Calculated properties

We ran r2SCAN on wolframite-type ScNbO$_4$ and found that its rms displacement of Sc along the a axis at 298 K is 0.069 Å, its rms displacement of Sc along the b axis at 298 K is 0.075 Å, its √⟨u_c²⟩ of Sc at 298 K is 0.070 Å, its rms displacement of Nb along the a axis at 298 K is 0.064 Å, its rms displacement of Nb along the b axis at 298 K is 0.062 Å and its √⟨u_c²⟩ of Nb at 298 K is 0.060 Å.

We ran r2SCAN+rVV10 on tetragonal Ag$_2$BeSnTe$_4$ (I$\bar{4}$2m) and found that its √⟨u_c²⟩ of Ag at 298 K is 0.163 Å, its rms displacement of Ag perpendicular to c at 298 K is 0.178 Å, its √⟨u_c²⟩ of Be at 298 K is 0.131 Å, its rms displacement of Be perpendicular to c at 298 K is 0.128 Å, its √⟨u_c²⟩ of Sn at 298 K is 0.123 Å and its rms displacement of Sn perpendicular to c at 298 K is 0.113 Å.

When orthorhombic Y$_2$CuInS$_4$ (Cmcm) is calculated with r2SCAN, the rms displacement of Y along the a axis at 298 K is 0.079 Å, the rms displacement of Y along the b axis at 298 K is 0.092 Å, the √⟨u_c²⟩ of Y at 298 K is 0.090 Å, the rms displacement of Cu along the a axis at 298 K is 0.118 Å, the rms displacement of Cu along the b axis at 298 K is 0.124 Å and the √⟨u_c²⟩ of Cu at 298 K is 0.099 Å.

When tetragonal MgFeAlO$_4$ (P4$_1$22) is calculated with r2SCAN+U, the √⟨u_c²⟩ of O at 298 K is 0.066 Å and the rms displacement of O perpendicular to c at 298 K is 0.066 Å.

When hexagonal SrPdAs (P6$_3$/mmc) is calculated with r2SCAN, the √⟨u_c²⟩ of Sr at 298 K is 0.098 Å, the rms displacement of Sr perpendicular to c at 298 K is 0.104 Å, the √⟨u_c²⟩ of Pd at 298 K is 0.112 Å, the rms displacement of Pd perpendicular to c at 298 K is 0.099 Å, the √⟨u_c²⟩ of As at 298 K is 0.127 Å and the rms displacement of As perpendicular to c at 298 K is 0.093 Å.

When LaSc3S6 (P21/m) is calculated with r2SCAN, the rms displacement of S along the a axis at 298 K is 0.085 Å, the rms displacement of S along the b axis at 298 K is 0.083 Å and the √⟨u_c²⟩ of S at 298 K is 0.084 Å.

We ran r2SCAN+U on rhombohedral Sr$_3$CoScO$_6$ (R$\bar{3}$c) and found that its √⟨u_c²⟩ of O at 298 K is 0.070 Å and its rms displacement of O perpendicular to c at 298 K is 0.077 Å.

We ran r2SCAN on SrNi2P4 (Fddd) and found that its rms displacement of Sr along the a axis at 298 K is 0.091 Å, its rms displacement of Sr along the b axis at 298 K is 0.077 Å, its √⟨u_c²⟩ of Sr at 298 K is 0.133 Å, its rms displacement of Ni along the a axis at 298 K is 0.078 Å, its rms displacement of Ni along the b axis at 298 K is 0.086 Å and its √⟨u_c²⟩ of Ni at 298 K is 0.071 Å.

We ran r2SCAN on tetragonal AgCuGa$_2$Se$_4$ (I$\bar{4}$) and found that its √⟨u_c²⟩ of Ag at 298 K is 0.156 Å, its rms displacement of Ag perpendicular to c at 298 K is 0.155 Å, its √⟨u_c²⟩ of Cu at 298 K is 0.142 Å, its rms displacement of Cu perpendicular to c at 298 K is 0.141 Å, its √⟨u_c²⟩ of Ga at 298 K is 0.102 Å and its rms displacement of Ga perpendicular to c at 298 K is 0.106 Å.

We ran r2SCAN+rVV10 on hexagonal Ca$_5$Sb$_3$ (P6$_3$/mcm) and found that its √⟨u_c²⟩ of Ca at 298 K is 0.149 Å, its rms displacement of Ca perpendicular to c at 298 K is 0.104 Å, its √⟨u_c²⟩ of Sb at 298 K is 0.117 Å and its rms displacement of Sb perpendicular to c at 298 K is 0.086 Å.

We ran r2SCAN on tetragonal Ti$_3$Si$_2$ (P4/mbm) and found that its √⟨u_c²⟩ of Ti at 298 K is 0.067 Å, its rms displacement of Ti perpendicular to c at 298 K is 0.061 Å, its √⟨u_c²⟩ of Si at 298 K is 0.068 Å and its rms displacement of Si perpendicular to c at 298 K is 0.061 Å.

When monoclinic MnSc$_2$S$_4$ (C2/m) is calculated with r2SCAN, the rms displacement of Mn along the a axis at 298 K is 0.104 Å, the rms displacement of Mn along the b axis at 298 K is 0.117 Å, the √⟨u_c²⟩ of Mn at 298 K is 0.115 Å, the rms displacement of Sc along the a axis at 298 K is 0.089 Å, the rms displacement of Sc along the b axis at 298 K is 0.082 Å and the √⟨u_c²⟩ of Sc at 298 K is 0.081 Å.